Ta4MoSSe9 (space group R3m), neutral sulfur-on-selenium antisite defect (site 2 of 9), periodic cell with 45 atoms by TASK -> density of states within about 0.4 eV of the Fermi level 0.490 states/eV per atom
YFeB (space group P4/nmm), neutral yttrium vacancy, periodic cell with 24 atoms by DFT (r2SCAN) -> density of states within about 0.4 eV of the Fermi level 0.722 states/eV per atom, spin polarisation near the Fermi level -31.58 %, net spin moment of the cell 8.118 μB, largest spin moment on one atom 1.333 μB